formula & space group & functional & result \\
\hline
Cs2SiTe2S & C2/m & r2SCAN+rVV10 & b-axis hole effective mass 0.85 m0; hole effective mass at 8° from the normal to the ab plane 2.2 m0; m_h* (8° from a) 6.5 m0 \\
HgRuCl6 & C2/m & r2SCAN+rVV10 & effective hole mass m_h parallel to [101] 0.57 m0; b-axis hole effective mass 31 m0 \\
PtNa2Br4 & I4/mmm & r2SCAN+rVV10 & m_h (∥ ab) 8.7 m0; hole effective mass along c 1.2 m0 \\
C30H8F10N4 & P-1 & r2SCAN+rVV10 & m_h* (3° from a) 1.2 m0; effective mass of holes at 4° to the ac-plane normal 7.0 m0 \\